DFT results

r2SCAN+rVV10 on rev-vdW-DF2 geometries run on uncoated RuAl(110) substrate, ordered monolayer of the phosphonic acid C6H6F9O3P (R-PO(OH)2 → RPO3H* + ½ H2, R = 1H,1H,2H,2H-perfluorohexyl), areal density 3.19 nm⁻², 2-molecule supercell (remark: not checked against measurements; r2SCAN+rVV10's magnetism here may be an artefact) finished: grafting energy per molecule from the vapour onto the ungrafted surface (favourable when negative) = -2.53 eV, work function of the unfunctionalized surface = 4.82 eV
rev-vdW-DF2 run on bare Cu(100), ordered monolayer of the phosphonic acid C11H26NO3P (R-PO(OH)2 → RPO3H* + ½ H2, R = 11-aminoundecyl), 4.51 molecules per nm², 2 per cell (remark: not checked against measurements) finished: grafting energy per molecule from the vapour onto the ungrafted surface (favourable when negative) = -2.68 eV, monolayer formation energy per unit area from the uncoated surface and the gas (negative if favourable) = -12.1 eV/nm², work function of the unfunctionalized surface = 4.81 eV
rev-vdW-DF2 run on pristine (111) facet of Au, ordered monolayer of the sulfonic acid C6H6O3S (R-SO3H → RSO3* + ½ H2, R = phenyl), areal density 4.58 nm⁻², 2-molecule supercell (remark: not checked against measurements; without the herringbone reconstruction) finished: grafting energy per molecule from the vapour onto the ungrafted surface (favourable when negative) = -0.52 eV, monolayer formation energy per unit area from the uncoated surface and the gas (negative if favourable) = -2.4 eV/nm², work function of the unfunctionalized surface = 5.48 eV
optB88-vdW on rev-vdW-DF2 geometries run on adsorbate-free monoclinic ZrO₂(001) surface, ordered monolayer of the alcohol C4H10O (R-OH → RO* + H*, R = butyl, H* on a surface anion), areal density 3.73 nm⁻², 1-molecule supercell (remark: not checked against measurements; the surface may rebuild to a lower form) finished: grafting energy per molecule from the vapour onto the ungrafted surface (favourable when negative) = -2.40 eV
BEEF-vdW on rev-vdW-DF2 geometries run on bare rutile TiO2(110), ordered monolayer of the alcohol C18H38O (R-OH → RO* + H*, R = octadecyl, H* on a surface anion), 3.49 molecules per nm², 2 per cell (remark: not checked against measurements; sensitive to the slab's thickness; protons moved, so the layer isn't quite the equation's product) finished: grafting energy per molecule from the vapour onto the ungrafted surface (favourable when negative) = -1.95 eV
BEEF-vdW on rev-vdW-DF2 geometries run on bare Ta(110), ordered monolayer of the amine C8H19N (R-NH2 → RNH2*, R = octyl), 3.72 molecules per nm², 2 per cell (remark: not checked against measurements) finished: grafting energy per molecule from the vapour onto the ungrafted surface (favourable when negative) = -1.23 eV, work function of the unfunctionalized surface = 5.01 eV
optB88-vdW on rev-vdW-DF2 geometries run on pristine (110) facet of Mo, ordered monolayer of the carboxylic acid C12H22O2 (R-COOH → RCOO* + ½ H2, R = undec-10-enyl), areal density 4.09 nm⁻², 2-molecule supercell (remark: not checked against measurements; a carboxylate has bent over, and binds through its carbon too) finished: grafting energy per molecule from the vapour onto the ungrafted surface (favourable when negative) = -3.50 eV
BEEF-vdW on rev-vdW-DF2 geometries run on pristine (111) facet of Ni, ordered monolayer of the carboxylic acid C3H6O2 (R-COOH → RCOO* + ½ H2, R = ethyl), areal density 3.85 nm⁻², 1-molecule supercell (remark: not checked against measurements) finished: grafting energy per molecule from the vapour onto the ungrafted surface (favourable when negative) = -0.67 eV, work function of the unfunctionalized surface = 5.28 eV
rev-vdW-DF2 run on adsorbate-free monoclinic HfO₂(001) surface, ordered monolayer of the sulfonic acid C10H5F17O3S (R-SO3H → RSO3* + H*, R = 1H,1H,2H,2H-perfluorodecyl, H* on a surface anion), areal density 3.79 nm⁻², 1-molecule supercell (remark: not checked against measurements; the surface may rebuild to a lower form) finished: grafting energy per molecule from the vapour onto the ungrafted surface (favourable when negative) = -3.56 eV, monolayer formation energy per unit area from the uncoated surface and the gas (negative if favourable) = -13.5 eV/nm²
r2SCAN+rVV10 on rev-vdW-DF2 geometries run on uncoated NiAl(110) substrate, ordered monolayer of the carboxylic acid C7H6O2 (R-COOH → RCOO* + ½ H2, R = phenyl), areal density 3.46 nm⁻², 2-molecule supercell (remark: not checked against measurements) finished: grafting energy per molecule from the vapour onto the ungrafted surface (favourable when negative) = -1.84 eV, work function of the unfunctionalized surface = 4.86 eV
BEEF-vdW on rev-vdW-DF2 geometries run on uncoated GaN(101̄0) substrate, ordered monolayer of the phosphonic acid C6H6F9O3P (R-PO(OH)2 → RPO3H* + H*, R = 1H,1H,2H,2H-perfluorohexyl, H* on a surface anion), areal density 3.04 nm⁻², 1-molecule supercell (remark: not checked against measurements; protons moved, so the layer isn't quite the equation's product) finished: grafting energy per molecule from the vapour onto the ungrafted surface (favourable when negative) = -5.33 eV
r2SCAN+rVV10 on rev-vdW-DF2 geometries run on uncoated TiN(100) substrate, ordered monolayer of the alkyne C8H6 (R-C≡CH → RCC* + ½ H2, R = phenyl), areal density 3.74 nm⁻², 1-molecule supercell (remark: not checked against measurements) finished: grafting energy per molecule from the vapour onto the ungrafted surface (favourable when negative) = -0.86 eV, work function of the unfunctionalized surface = 2.80 eV
rev-vdW-DF2 run on bare Ir(111), ordered monolayer of the phosphonic acid C6H7O3P (R-PO(OH)2 → RPO3H* + ½ H2, R = phenyl), 3.93 molecules per nm², 2 per cell (remark: not checked against measurements; a thicker slab probably binds a little more strongly) finished: grafting energy per molecule from the vapour onto the ungrafted surface (favourable when negative) = -1.67 eV, monolayer formation energy per unit area from the uncoated surface and the gas (negative if favourable) = -6.5 eV/nm²
r2SCAN+rVV10 on rev-vdW-DF2 geometries run on pristine (111) facet of Pt, ordered monolayer of the phosphonic acid C18H39O3P (R-PO(OH)2 → RPO3H* + ½ H2, R = octadecyl), areal density 4.28 nm⁻², 2-molecule supercell (remark: not checked against measurements) finished: grafting energy per molecule from the vapour onto the ungrafted surface (favourable when negative) = -2.38 eV, work function of the unfunctionalized surface = 5.84 eV
optB88-vdW on rev-vdW-DF2 geometries run on pristine (111) facet of Rh, ordered monolayer of the carboxylic acid C8H8O2 (R-COOH → RCOO* + ½ H2, R = benzyl), areal density 4.02 nm⁻², 2-molecule supercell (remark: not checked against measurements) finished: grafting energy per molecule from the vapour onto the ungrafted surface (favourable when negative) = -1.62 eV
BEEF-vdW on rev-vdW-DF2 geometries run on pristine (0001) facet of Co, ordered monolayer of the carboxylic acid C7H5F9O2 (R-COOH → RCOO* + ½ H2, R = 1H,1H,2H,2H-perfluorohexyl), areal density 3.17 nm⁻², 1-molecule supercell (remark: not checked against measurements) finished: grafting energy per molecule from the vapour onto the ungrafted surface (favourable when negative) = -1.22 eV, work function of the unfunctionalized surface = 5.14 eV
BEEF-vdW on rev-vdW-DF2 geometries run on pristine (110) facet of W, ordered monolayer of the carboxylic acid C12H22O2 (R-COOH → RCOO* + ½ H2, R = undec-10-enyl), areal density 3.54 nm⁻², 1-molecule supercell (remark: not checked against measurements; a carboxylate has bent over, and binds through its carbon too) finished: grafting energy per molecule from the vapour onto the ungrafted surface (favourable when negative) = -2.36 eV
BEEF-vdW on rev-vdW-DF2 geometries run on bare AlN(10-10), ordered monolayer of the carboxylic acid C7H6O2 (R-COOH → RCOO* + H*, R = phenyl, H* on a surface anion), 3.24 molecules per nm², 1 per cell (remark: not checked against measurements) finished: grafting energy per molecule from the vapour onto the ungrafted surface (favourable when negative) = -4.58 eV
rev-vdW-DF2 run on pristine (111) facet of Ag, ordered monolayer of the phosphonic acid C18H39O3P (R-PO(OH)2 → RPO3* + H2, R = octadecyl), areal density 3.97 nm⁻², 2-molecule supercell (remark: not checked against measurements) finished: grafting energy per molecule from the vapour onto the ungrafted surface (favourable when negative) = -1.10 eV, monolayer formation energy per unit area from the uncoated surface and the gas (negative if favourable) = -4.4 eV/nm², work function of the unfunctionalized surface = 4.80 eV
rev-vdW-DF2 run on clean rutile SnO₂(110) slab, ordered monolayer of the phosphonic acid C7H9O3P (R-PO(OH)2 → RPO3H* + H*, R = benzyl, H* on a surface anion), areal density 3.11 nm⁻², 2-molecule supercell (remark: not checked against measurements; sensitive to the slab's thickness; a proton has passed between the heads, so the equation gives their average form) finished: grafting energy per molecule from the vapour onto the ungrafted surface (favourable when negative) = -3.54 eV, monolayer formation energy per unit area from the uncoated surface and the gas (negative if favourable) = -11.0 eV/nm²
rev-vdW-DF2 run on bare TiC(100), ordered monolayer of the carboxylic acid C7H6O2 (R-COOH → RCOO* + ½ H2, R = phenyl), 3.57 molecules per nm², 1 per cell (remark: not checked against measurements) finished: grafting energy per molecule from the vapour onto the ungrafted surface (favourable when negative) = -1.30 eV, monolayer formation energy per unit area from the uncoated surface and the gas (negative if favourable) = -4.7 eV/nm², work function of the unfunctionalized surface = 4.68 eV
BEEF-vdW on rev-vdW-DF2 geometries run on bare tetragonal SrTiO3(001), SrO-ended, ordered monolayer of the phosphonic acid C12H27O3P (R-PO(OH)2 → RPO3H* + H*, R = dodecyl, H* on a surface anion), areal density 4.95 nm⁻², 3-molecule supercell (remark: not checked against measurements) finished: grafting energy per molecule from the vapour onto the ungrafted surface (favourable when negative) = -3.05 eV
BEEF-vdW on rev-vdW-DF2 geometries run on hexagonal 4H-SiC(0001) with one OH per top-layer Si, ordered monolayer of the silanetriol C12H12O3Si (O-H* + R-Si(OH)3 → O-Si(OH)2R* + H2O, R = biphenyl-4-yl), areal density 4.88 nm⁻², 2-molecule supercell (remark: not checked against measurements; on the hexagonally stacked one of this polytype's two terraces; the silanes aren't cross-linked; a packing that reacted further is lower, so the layer may not last) finished: grafting energy per molecule from the vapour onto the ungrafted surface (favourable when negative) = 1.14 eV
rev-vdW-DF2 run on α-quartz SiO2(10-10) with 7.6 vicinal silanols per nm², ordered monolayer of the aminosilane C8H21NSi (O-H* + R-SiMe2(NMe2) → O-SiMe2R* + HNMe2, R = butyl), 2.55 molecules per nm², 2 per cell (remark: not checked against measurements) finished: grafting energy per molecule from the vapour onto the ungrafted surface (favourable when negative) = -0.90 eV, monolayer formation energy per unit area from the uncoated surface and the gas (negative if favourable) = -2.3 eV/nm²
r2SCAN+rVV10 on rev-vdW-DF2 geometries run on bare ZnO(101̄0) in the wurtzite structure, ordered monolayer of the carboxylic acid C12H24O3 (R-COOH → RCOO* + H*, R = 11-hydroxyundecyl, H* on a surface anion), areal density 2.98 nm⁻², 1-molecule supercell (remark: not checked against measurements) finished: grafting energy per molecule from the vapour onto the ungrafted surface (favourable when negative) = -3.45 eV
optB88-vdW on rev-vdW-DF2 geometries run on bare Ga₂O₃(010) in its β phase, ordered monolayer of the amine C4H11N (R-NH2 → RNH2*, R = butyl), areal density 2.91 nm⁻², 2-molecule supercell (remark: not checked against measurements; the uncoated surface has a lower, rebuilt form; includes a rearrangement of the surface) finished: grafting energy per molecule from the vapour onto the ungrafted surface (favourable when negative) = -2.21 eV